Simulation summary

adsorbed F2 on CH3-terminated amorphous SiO2, with 4.1 CH3 per nm² bonded to surface Si, molecular adsorption, coverage 0.69 nm⁻² by r2SCAN+rVV10 (remark: not checked against measurements; one small patch, and a learned potential made the glass; at best metastable, as a reacted form is lower in r2SCAN+rVV10) => adsorption energy, negative when adsorption is favourable -0.19 eV
MoF6 adsorbed on fluorinated monoclinic HfO2(001), with 7.6 bridging F per nm², coverage 0.95 per nm², intact by HSE06-D3//r2SCAN+rVV10 (remark: not checked against measurements; partly dissociated, with a bond stretched by over 18%; one of several forms of this termination; the surface is metastable, as it has a lower form; at best metastable, as a reacted form is lower in r2SCAN+rVV10) => adsorption energy, negative when adsorption is favourable -1.36 eV
atomic O adsorbed on hydroxylated anatase TiO2(001), with 4.7 terminal OH per nm², coverage of 0.78 × 10¹⁴ cm⁻² by RPA+rSE@PBEsol//r2SCAN+rVV10 (remark: not checked against measurements; the real surface's reconstruction is left out; a bond of the surface opens) => adsorption energy, negative when adsorption is favourable -2.21 eV
NH3(ad) on a Ru(0001) slab preloaded with 1.9 acac ligands per nm², 1.59 nm² cell, acac: acetylacetonate by RPBE//rev-vdW-DF2 (remark: the same calculation in rev-vdW-DF2 missed its lab check on clean surfaces) => surface binding energy of the adsorbate, Eb (negative if bound) -0.75 eV
N2 on 1 ML H-capped Si(110) (one H atop each top Si), molecular adsorption, coverage 0.80 nm⁻² by HSE06-D3//r2SCAN+rVV10 (remark: not checked against measurements) => adsorption energy, negative when adsorption is favourable -0.10 eV
RhH(PF3)4 adsorbed on RhSi(011) (MnP type, b < a < c setting) with Si termination by optB88-vdW//rev-vdW-DF2 (remark: the same calculation in rev-vdW-DF2 missed its lab check) => surface binding energy of the adsorbate, Eb (negative if bound) -0.86 eV, ΔE_form (ref. Rh(s), HF(g), PH3(g), H2(g)) -8.86 eV
NO adsorbed on Al-terminated Al3Ti(110) by r2SCAN+rVV10//rev-vdW-DF2 (remark: the same calculation in rev-vdW-DF2 missed its lab check) => surface binding energy of the adsorbate, Eb (negative if bound) -3.02 eV, ΔEf (vs. NH3(g), H2O(g), H2(g)) 1.44 eV
ClF3 on the pristine bixbyite In2O3 (111) surface, molecular adsorption, coverage 0.56 nm⁻² by rev-vdW-DF2//r2SCAN+rVV10 (remark: not checked against measurements; partly dissociated, with a bond stretched by over 18%; at best metastable, as a reacted form is lower in r2SCAN+rVV10) => adsorption energy, negative when adsorption is favourable -1.51 eV
Al(EtCp)Cl2 adsorbed on Al/Ni-terminated NiAl(110) by rev-vdW-DF2 (remark: this method missed its lab check) => surface binding energy of the adsorbate, Eb (negative if bound) -1.73 eV, ΔE_form (ref. Al(s), CH4(g), HCl(g), H2(g)) 2.99 eV
HCOOH/m-ZrO2(-111) (clean surface), molecular adsorption, coverage 0.75 nm⁻² by ωB97M-V//r2SCAN+rVV10 (remark: at best metastable, as a reacted form is lower in r2SCAN+rVV10) => adsorption energy, negative when adsorption is favourable -1.59 eV
Rh(EtCp)(cod) adsorbed on Rh(111), cod: 1,5-cyclooctadiene by optB88-vdW//rev-vdW-DF2 (remark: the same calculation in rev-vdW-DF2 missed its lab check) => surface binding energy of the adsorbate, Eb (negative if bound) -1.63 eV, formation energy with Rh(s), CH4(g) and H2(g) as reference states 13.36 eV
TiCl4 on TiN(111) with θ(O) = 1 ML in the next N lattice positions and θ(H) = 1/3 ML on top of the O, molecular adsorption, coverage 1.08 nm⁻² by rev-vdW-DF2 (remark: not checked against measurements; an idealized termination) => adsorption energy, negative when adsorption is favourable -0.73 eV
AlClI2 adsorbed on the (110) facet of Al3Ta with Al as the terminating layer by optB88-vdW//rev-vdW-DF2 (remark: the same calculation in rev-vdW-DF2 missed its lab check) => surface binding energy of the adsorbate, Eb (negative if bound) -2.53 eV, ΔE_form (ref. Al(s), HCl(g), HI(g), H2(g)) -5.58 eV
H2S adsorbed on bare tetragonal W2N(001), of the β-Mo2N type, coverage 0.68 per nm², intact by r2SCAN+rVV10 (remark: this method missed its lab check; the clean slab may have lower forms; the surface is metastable, as it has a lower form; at best metastable, as a reacted form is lower in r2SCAN+rVV10; a bond of the surface opens) => adsorption energy, negative when adsorption is favourable -1.17 eV
RuCp2 adsorbed on bare bixbyite Y2O3(111), molecular adsorption, coverage 0.52 nm⁻² by HSE06-D3//r2SCAN+rVV10 (remark: not checked against measurements) => adsorption energy, negative when adsorption is favourable -1.32 eV
RuO4 adsorbed on bare θ-TaN(0001), ending in Ta, coverage 1.12 per nm², intact by r2SCAN+rVV10 (remark: this method missed its lab check; partly dissociated, with a bond stretched by over 18%; the surface is metastable, as it has a lower form; at best metastable, as a reacted form is lower in r2SCAN+rVV10) => adsorption energy, negative when adsorption is favourable -10.16 eV